Simulation summary

single Co atom adsorbed on Pt(111) at a biaxial strain of −3% | r2SCAN+rVV10 | distance to the nearest Pt atom (at the easiest hop's saddle): 2.38 Å | height above the clean surface's outermost atom (at the easiest hop's saddle): 1.88 Å | Bader charge (at the easiest hop's saddle): 0.67 e | magnitude of its Hirshfeld spin moment (at the easiest hop's saddle): 2.45 μB